DFT results

reaction Ir(acac)(CO)2* → Ir(CH3C(O)CC(CH3)O)(CO)2* + H* on Ir(111), acac: acetylacetonate / harmonic transition-state theory on rev-vdW-DF2 (remark: this method missed its lab check on barriers) / log10 of the forward rate constant in s⁻¹ (200 °C) 3.0 / log10 of the forward rate constant in s⁻¹ (300 °C) 4.6 / log10 of the forward rate constant in s⁻¹ (400 °C) 5.7 / log10 of the backward rate constant in s⁻¹ (300 °C, per site at unit coverages) 2.5 / log10 of the reaction probability per collision from the gas (300 °C) 0.0